Computed values

Formula	Space group	Case	Method	Remark	Net spin moment of the cell [μB]	Largest spin moment on one atom [μB]
InScTe3	Cc	Mn(Sc) defect, site fraction 1/6	r²SCAN+rVV10	doubtful: the moment doesn't fit the electron count, so bands are partly filled on this k-mesh	4.145	4.324